Simulation summary

At the HSE level, a Ge vacancy near the interface of SiO2 on Si0.5Ge0.5(001) strained to Si (2.0 Å into the Si0.5Ge0.5 from interface 2, at a site bonded to 1 Ge + 3 Si) (remark: one site in one model; a nearby site is lower; a lower state of another sort isn't counted; the defect moves or rebonds away from this site; includes a wider rearrangement of the stack; not converged with the cell's size; this method missed its lab check) shows an effective electron correlation energy, U_eff, of the defect in charge state -1 of -0.23 eV. According to HSE, near-interfacial V_O in an amorphous La2O3/SiO2 bilayer, both layers amorphous (layer: amorphous SiO2, distance from interface 2: 5.8 Å, bonded atoms: 2 Si) (remark: one site in one model) has a total spin moment in charge state 0 of 0.00 Bohr magnetons and a shortest Si···Si separation across the vacancy, charge state 0 of 2.49 angstrom. At the r²SCAN level, cation-codoped polar orthorhombic ZrO2 containing Zn (6.25% of cation sites) and W (6.25% of cation sites) (fully relaxed Zr28Zn2W2O64 supercell, one special quasi-random structure) shows a mean static dielectric constant at fixed strain of 28.5, a static relative permittivity εr along the long axis a at constant strain of 22.6, a static relative permittivity εr along the b axis at constant strain of 30.8 and a clamped static relative permittivity along the polar axis c of 32.0. At the r²SCAN with HSE06 band edges level, Ar in an interstitial position (Ar_i) in monoclinic ordered Sc0.125Al0.875N (Cm, monoclinic) (chemically ordered alloy) (remark: the carriers may be the host's own; a lower state may be missing; the guest may have taken a host atom's site; a charge may not be stable; the host's gap may be too narrow; not converged with the cell's size) shows a (+/2+) double donor level above the valence band of 1.72 eV and a (+/2+) double donor level below the conduction band of 3.63 eV.